the aqueous cleavage of the Si-N bond of Si(NH2)2-NH in the ring Si(NH2)2NH(SiH2NH)2 (a cluster model of silicon nitride) by HF2⁻, 3 further explicit waters, etchant at 1 mol/L, associative path / ωB97M-V/SMD//B3LYP-D4 (remark: this method missed its lab check) / G_rel of the reactant complex (RC) at 25 °C, with the infinitely separated reactants set to zero 21.5 kJ/mol / Gibbs free energy of the first transition state (Si-F bond formation) relative to the separated reactants at 25 °C 34.1 kJ/mol / free-energy difference at 25 °C (first intermediate, an adduct, minus separated reactants) 2.9 kJ/mol / G(INT2, adduct) − G(separated reactants) at 25 °C 47.1 kJ/mol / Gibbs energy of the third reaction intermediate (adduct) minus the summed Gibbs energies of the individual reactants at 25 °C 15.9 kJ/mol / ΔG_TS4 relative to the sum of the isolated reactants (Si-N scission, T = 25 °C) 19.8 kJ/mol
OH⁻ attack on a Ge(SiH3)F2-SiH3 cluster representing SiGe with Ge–Si bond rupture in aqueous medium, 1 M etchant, 3 more waters treated explicitly, associative channel / PBE0-D3(BJ)/SMD//B3LYP-D4 (remark: this method missed its lab check) / G_rel of the reactant complex (RC) at 25 °C, with the infinitely separated reactants set to zero 28.7 kJ/mol / free energy ΔG of the reaction intermediate referenced to infinitely separated reactants (adduct, 25 °C) -35.2 kJ/mol / Gibbs energy of the Ge–Si cleavage/H-transfer transition state TS2 at 25 °C relative to the reactants at infinite separation 73.4 kJ/mol / relative free energy of the product complex (PC) at 25 °C, with the sum of the isolated reactants set to zero -57.2 kJ/mol
aqueous cleavage of the B-O bond of B(OH)2-OSi(OH)3 (a cluster model of borosilicate glass) by HF2⁻ with NH4⁺, 1 M pre-complexed etchant, +3 explicit H2O, associative route / PBE0-D3(BJ)/SMD//B3LYP-D4 (remark: this method missed its lab check) / G_rel of the reactant complex (RC) at 25 °C, with the infinitely separated reactants set to zero 9.8 kJ/mol / Gibbs free energy of the first transition state (B-F bond formation) relative to the separated reactants at 25 °C 36.5 kJ/mol / free-energy difference at 25 °C (first intermediate, an adduct, minus separated reactants) 10.9 kJ/mol / G_rel of the 2nd TS (2 H transfers, T = 25 °C, zero at isolated reactants) 21.4 kJ/mol / G(INT2, adduct) − G(separated reactants) at 25 °C 23.1 kJ/mol / G_rel of the 3rd TS (B-O bond-breaking step, T = 25 °C, zero at isolated reactants) 38.0 kJ/mol
aqueous Ge–Si cleavage reaction between OH⁻ and Ge(OSiH3)3-SiH3 (a molecular model of SiGe with a native oxide overlayer), 1 M etchant, 3 more waters treated explicitly, associative channel / LC-ωPBE-D3(BJ)/SMD//B3LYP-D4 (remark: this method missed its lab check) / G_rel of the reactant complex (RC) at 25 °C, with the infinitely separated reactants set to zero 41.6 kJ/mol / free-energy difference at 25 °C (first intermediate, an adduct, minus separated reactants) -3.1 kJ/mol / free energy of the second transition state (Ge–Si bond breaking) relative to the isolated reactants at 25 °C 106.9 kJ/mol / G_rel of intermediate 2 after bond scission and attachment of a new group to the center (25 °C, reference: separated reactants) 102.9 kJ/mol / ΔG(TS3, H transfer) vs. separated reactants at 25 °C 101.5 kJ/mol / relative free energy of the product complex (PC) at 25 °C, with the sum of the isolated reactants set to zero -39.1 kJ/mol